DFT results

Task: estimate the GGA-PBE result for Si2Ta2TiZr (Amm2, No. 38) (at a pressure of 9 GPa).
Answer: average DOS within approximately ±0.2 eV of the Fermi level 0.812 states/eV per atom

Task: estimate the GGA-PBE result for Mo2Ru (Fm-3m) (at 3 GPa).
Answer: average DOS within approximately ±0.2 eV of the Fermi level 1.075 states/eV per atom and average band velocity magnitude at EF 4.435 10⁵ m/s

Q: What does DFT-LDA give for ordered K0.5Na1.5Ga3 (I4mm, No. 107) (ε_biax = -3% in the (001) plane) (remark: doubtful: the k-mesh, or the interpolation on it, may be too coarse)?
A: The average DOS within approximately ±0.2 eV of the Fermi level is 0.087 states/eV per atom.

Q: What does r²SCAN give for CaN2Zn2 (P2/m, No. 10) (remark: doubtful: the average over energy may be far from the value at the Fermi level itself, and can even change the other way)?
A: The average DOS within approximately ±0.2 eV of the Fermi level is 0.098 states/eV per atom.